Computed values

Al2PuSi2 in Imma / r2SCAN / reflectance at 450 nm 57 % / reflectance at 550 nm 60 % / reflectance at 633 nm 62 % / reflectance at 650 nm 63 %
CuCa2N in Cmcm / r2SCAN / reflectance at 450 nm 42 % / reflectance at 550 nm 39 % / reflectance at 633 nm 46 % / reflectance at 650 nm 48 %
CuY2Sb4 in P-4m2 / r2SCAN+rVV10 / reflectance at 450 nm 42 % / reflectance at 550 nm 42 % / reflectance at 633 nm 49 % / reflectance at 650 nm 51 %
V2La2N5 in C2/m / r2SCAN / reflectance at 450 nm 36 % / reflectance at 550 nm 31 % / reflectance at 633 nm 28 % / reflectance at 650 nm 27 %